First-principles data

| formula | space group | method | K_0 [GPa] |
|---|---|---|---|
| ordered PbS0.5Se0.5 | No. 12 | PET-OMAD-S (machine-learned potential) | 50 |
| Hf2SnS5Se | P3m1 | SevenNet-0+D3(BJ) (machine-learned potential) | 43 |
| CdZnO2 | P-4m2 | PET-OMAD-S (machine-learned potential) | 122 |
| Sn2BaTe3 | No. 164 | PET-OMAD-S (machine-learned potential) | 37 |
| MoNb7C4 | No. 156 | GGA-PBEsol | 238 |
| YTiO | P4/nmm | rVV10 | 129 |
| Li2Sn2BrCl5 | P1 | GGA-PBEsol | 17 |
| La2Sr2O2S3 | No. 12 | MACE-MPA-0+D3(BJ) (machine-learned potential) | 48 |
| LiNaKAs | No. 160 | PET-OMat-S (machine-learned potential) | 15 |
| lithium metathiogermanate (Li2GeS3) | No. 44 | BLYP | 32 |
| BiCsSeTe | No. 160 | PET-MAD-S 1.6 (machine-learned potential) | 28 |
| CuScY | No. 129 | GGA-PBEsol | 67 |
| Zn3Cu2Sc3 | No. 189 | PET-OMAD-S (machine-learned potential) | 85 |
| Al2InNAs2 | No. 156 | vdW-DF3-opt2 | 78 |
| Zr3ScAu4 | I4mm | MACE-MPA-0 (machine-learned potential) | 117 |
| CdGaAsS | R3m | GGA-PBEsol | 65 |